Simulation summary

With r²SCAN molecular dynamics, we obtain for the recoil ejection of SiCl from the surface of dimerized Si(100) (2×1) carrying 1.7 Cl atoms/nm² on former H sites of an adlayer of one H per dimer atom (kick along the outward normal to the group SiCl as a whole, which has 3 Si-Si bonds to the surface and whose Si lies 1.95 Å below the highest atom, 1.18 nm² cell at 0 K, one trajectory after a recoil of 10.16 eV) a rise of the SiCl (at 9.44 fs) of 0.52 Å, a rise of the SiCl (at 19.55 fs) of 1.02 Å, a rise of the SiCl (at 32.52 fs) of 1.55 Å, a rise of the SiCl (at 47.51 fs) of 2.05 Å, a rise of the SiCl (at 65.11 fs) of 2.54 Å and a rise of the SiCl (at 87.11 fs) of 3.03 Å.